First-principles data

Q: What does r²SCAN+rVV10 give for the reaction SiH3CH3(g) → SiH2CH3* + H* (dissociative adsorption; SiH2CH3 goes to the Ge rest atom and H to the Ge adatom) at an adatom and the nearest rest atom (bare Ge and bare Ge) on clean Ge(111)-(2×2) adatom reconstruction (1.66 nm² cell) (remark: this method missed its lab check on barriers; a lower path may exist)?
A: The ΔE‡ (from the adsorbed state) is 0.76 eV, the ETS relative to separated reactants is 0.48 eV, the ΔE‡_rev is 1.46 eV and the maximum uphill energy along the reaction pathway, from any state to any later one is 0.76 eV.

Task: estimate the rev-vdW-DF2//r²SCAN+rVV10 result for the reaction H2 → H* + H* (dissociative adsorption) on clean Rh(111) (0.99 nm² cell) (remark: r2SCAN+rVV10 missed its lab check on barriers; its electronic state is in doubt; r2SCAN+rVV10's magnetism here may be an artefact).
Answer: ΔE‡ (from the adsorbed state) 0.02 eV, ETS relative to separated reactants -0.44 eV and ΔE‡_rev 0.57 eV

Q: What does RPBE//r²SCAN+rVV10 give for the reaction MeSH → CH3S* + H* (by C-H scission; MeSH = methanethiol) on clean W(110) surface (1.13 nm² cell) (remark: r2SCAN+rVV10 missed its lab check on barriers)?
A: The barrier height measured from the adsorbed state is 0.91 eV and the ETS relative to the separated reactants is 0.02 eV.

Task: estimate the rev-vdW-DF2//r²SCAN+rVV10 result for the reaction AlCl3 → AlCl2* + Cl* on bare Ru(0001) (1.01 nm² cell) (remark: r2SCAN+rVV10 missed its lab check on barriers).
Answer: barrier height measured from the adsorbed state 0.03 eV and ETS relative to the separated reactants -2.26 eV

Task: estimate the HSE06-D3(BJ)//r²SCAN+rVV10 result for the etch step *In + *PH + HF(g) + H2O(g) → *In-F + *PH-H + H2O(g) (HF splitting its H-F bond over In and PH, with H2O as the proton's relay) on InP(100)-(2×2), ending in P dimers with one H each (1.39 nm² cell) (remark: not checked against measurements).
Answer: barrier height measured from the adsorbed state 0.99 eV, transition state energy with respect to the separated reactants -0.01 eV and reverse activation energy from the adsorbed products 0.79 eV

Q: What does HSE06-D3(BJ)//r²SCAN+rVV10 give for the reaction PH3(g) → PH2* + H* (dissociative adsorption) at the two atoms of one dimer (bare Si and bare Si) on clean Si(001)-(2×1) with one C substituted at the closest like top-layer site that is not bonded to the reaction site (2.36 nm² cell) (remark: r2SCAN+rVV10 missed its lab check on barriers)?
A: The ΔE‡ (from the adsorbed state) is 0.76 eV, the ETS relative to separated reactants is -0.61 eV and the ΔE‡_rev is 1.83 eV.

Task: estimate the HSE06-D3(BJ)//r²SCAN+rVV10 result for the reaction Mo(cht)(CO)2* + H2 → MoH(CO)2(cht·H)* on amorphous Si3N4 with 4.3 NH2 and 4.3 NH per nm², carrying the product of Mo(cht)(CO)3 → Mo(cht)(CO)2* + CO (1.16 nm² cell) (remark: not checked against measurements; a lower path may exist; its edge-sharing tetrahedra may be unusually reactive; one patch of a glass that a learned potential made; the slab has a lower form).
Answer: barrier height measured from the adsorbed state 1.16 eV and ETS relative to the separated reactants 1.07 eV

Q: What does r²SCAN+rVV10 give for the reaction GaMe3 → C3H8Ga* + H* (by C-H scission, on the surface's metal atoms; GaMe3 = trimethylgallium) on clean TiN(100) (1.16 nm² cell) (remark: this method missed its lab check on barriers)?
A: The barrier height measured from the adsorbed state is 1.85 eV and the ETS relative to the separated reactants is 0.28 eV.

Task: estimate the optB88-vdW//r²SCAN+rVV10 result for the reaction O-H* + Si3H8 → O-SiH(SiH3)2* + H2 on amorphous Al2O3 with 7.2×10¹⁴ OH/cm² (1.11 nm² cell) (remark: r2SCAN+rVV10 missed its lab check on barriers; a higher saddle may lie on the way; includes a surface proton's move; one patch of a glass that a learned potential made; other bonds change too; the slab has a lower form).
Answer: barrier height measured from the adsorbed state 1.07 eV

Task: estimate the r²SCAN+rVV10 result for the reaction PH* → P* + H* (decomposition of an adsorbed fragment; the group's H moves to a surface Si atom that is bonded to its site) bridging neighbouring atoms of two dimers in one row (Si and Si) on Si(001)-(2×1), bare except at the reaction site (2.36 nm² cell) (remark: this method missed its lab check on barriers; a state with two lone dangling bonds may have a lower, spin-polarized form; other bonds change too; the path was followed in a higher electronic state; the surface rearranged as it relaxed).
Answer: forward barrier from the beginning of the reaction path 0.93 eV and ΔE‡_rev 1.06 eV

Task: estimate the ωB97M-V//r²SCAN+rVV10 result for the reaction OH* + HCOOH → O2CH* + H2O on methylated amorphous SiO2 with 2.8 Si-CH3/nm² and 1.4 OH/nm² (model of SiOCH) (1.45 nm² cell) (remark: r2SCAN+rVV10 missed its lab check on barriers; one patch of a glass that a learned potential made; the saddle covers only part of the step; the slab may have a lower form).
Answer: barrier height measured from the adsorbed state 1.04 eV and ETS relative to the separated reactants 0.28 eV

Q: What does optB88-vdW//r²SCAN+rVV10 give for the reaction Hf(NMe2)4 → Hf(NMe2)3* + NMe2* (Hf(NMe2)4 = tetrakis(dimethylamido)hafnium) on Mo(110)-(2×1)-O (0.5 ML, threefold hollow sites) (1.12 nm² cell) (remark: r2SCAN+rVV10 missed its lab check on barriers; from a constrained structure, not a true saddle; the adsorbed molecule has a nearly broken bond)?
A: The barrier height measured from the adsorbed state is 3.11 eV.

Task: estimate the r²SCAN+rVV10 result for the etch step HCl(g) → Cl (on 3 W) + H (on 3 W) (HCl breaking its H-Cl bond) on bare WC(0001), ending in W (0.88 nm² cell) (remark: not checked against measurements; no saddle was found).
Answer: barrier height measured from the initial state of the reaction path 0.00 eV

Task: estimate the r²SCAN on r²SCAN+rVV10 geometries result for the reaction Si-C + H2 → Si-H + H-C of one molecule with one Si-C bond in amorphous SiBCN with 8% H (modelled as Si28B24N54C8H10) (at the bond with the lowest transition state found) (remark: barely checked against measurements; the glass is a bond-switching model; this glass's gap and easiest reactions may be those of defects; probably about 0.2 eV too low, to judge by coupled cluster on molecules; the attacked bond doesn't fully break).
Answer: ETS − E(lowest state of the molecule beside the bond) 0.94 eV

Task: estimate the ωB97M-V//r²SCAN+rVV10 with a CCSD(T) cluster correction result for the reaction Si2H6(g) → Si2H5* + H* (dissociative adsorption; Si2H5 goes to the Ge atom and H to the Si atom) at the two atoms of one dimer (bare Si and bare Ge) on hydrogen-passivated (2×1) reconstruction of the silicon (001) surface, outside the reaction site (2.36 nm² cell) (remark: r2SCAN+rVV10 missed its lab check on barriers).
Answer: ΔE‡ (from the adsorbed state) 0.34 eV, ETS relative to separated reactants -0.20 eV, ΔE‡_rev 2.23 eV and maximum uphill energy along the reaction pathway, from any state to any later one 0.34 eV

Task: estimate the rev-vdW-DF2//r²SCAN+rVV10 result for the reaction Mo(cht)(CO)3 → Mo(cht)(CO)2* + CO (Mo(cht)(CO)3 = tricarbonyl(cycloheptatriene)molybdenum) on amorphous TiO2 with 4.1×10¹⁴ OH/cm² (1.46 nm² cell) (remark: r2SCAN+rVV10 missed its lab check on barriers; one patch of a glass that a learned potential made).
Answer: barrier height measured from the adsorbed state 1.63 eV and ETS relative to the separated reactants 0.74 eV